Simulation summary

Au<sub>3</sub>TaTe<sub>4</sub> in P-43m | DFT-PBEsol | heat of formation: -0.17 eV atom⁻¹
Rh<sub>2</sub>Sn in Pnma | DFT-r2SCAN | heat of formation: -0.37 eV atom⁻¹
antimony phosphate (SbPO<sub>4</sub>) in P2<sub>1</sub>/m | vdW-DF3-opt2 | heat of formation: -1.99 eV atom⁻¹
RaTe<sub>2</sub>O<sub>5</sub> in P2<sub>1</sub>2<sub>1</sub>2<sub>1</sub> | DFT-r2SCAN | heat of formation: -1.65 eV atom⁻¹
La<sub>3</sub>I in P-6m2 | r2SCAN+rVV10 | heat of formation: -0.58 eV atom⁻¹
β-cuprous aluminum tetrachloride | r2SCAN+rVV10 | heat of formation: -1.44 eV atom⁻¹
SrSb in Fm-3m | DFT (LDA) | heat of formation: -0.71 eV atom⁻¹
BaBe<sub>2</sub>SiP in I4mm | DFT-PBEsol | heat of formation: -0.38 eV atom⁻¹
Na2SnO2 in P212121 | r2SCAN+rVV10 | heat of formation: -1.59 eV atom⁻¹
Na<sub>2</sub>Li<sub>3</sub>Hg<sub>2</sub>Bi<sub>5</sub> in I4mm | DFT-r2SCAN | heat of formation: -0.32 eV atom⁻¹
RbSrSb in P4/nmm | r2SCAN+rVV10 | heat of formation: -0.95 eV atom⁻¹
scheelite-type lithium yttrium tungstate in I-4 | DFT-r2SCAN | heat of formation: -2.73 eV atom⁻¹
CdInGaTe<sub>4</sub> in I-4 | r2SCAN+rVV10 | heat of formation: -0.46 eV atom⁻¹
ordered Sn<sub>0.5</sub>Si<sub>0.5</sub>O<sub>2</sub> in I4<sub>1</sub>/amd | DFT-r2SCAN | heat of formation: -2.30 eV atom⁻¹
Mg<sub>2</sub>PtGe in P6<sub>3</sub>/mmc | DFT-r2SCAN | heat of formation: -0.61 eV atom⁻¹
NaAcO<sub>2</sub> in R-3m | DFT-HSE06 | heat of formation: -2.56 eV atom⁻¹